Calculated properties

DFT-PBE predicts that the (11-20) facet of In2Ga2P3As (space group #160) (6.1 Å film) has an ionization potential (IP) of 5.21 eV.
DFT (LDA) predicts that the (001) surface of Sc2GaN3 (space group I4/mmm) (6.6 Å film) has an ionization potential (IP) of 3.82 eV.